* ZnAuTi$_{4}$C$_{2}$ [P-6m2, #187]: PBEsol incompressibility 152 GPa
* Hg$_{4}$Mg$_{3}$S$_{5}$Se$_{2}$ [R3m, #160]: MACE-MPA-0 (machine-learned potential) incompressibility 48 GPa
* Al$_{2}$GaIn$_{2}$N$_{5}$ [Imm2, #44]: PBEsol incompressibility 170 GPa
* Pt$_{2}$MnMg [Pmmm, #47]: PBEsol incompressibility 164 GPa
* Na$_{2}$RbFrOBr$_{2}$ [I4mm, #107]: PET-MAD-S 1.6+D3(BJ) (machine-learned potential) incompressibility 15 GPa
* Ga2SiSe [I-42d]: SevenNet-l3i5 (machine-learned potential) incompressibility 61 GPa
* BiBaKI$_{6}$ [P312, #149]: PBEsol incompressibility 9 GPa
* Zr8AgAuIn2 [C2/m]: MACE-MPA-0 (machine-learned potential) incompressibility 97 GPa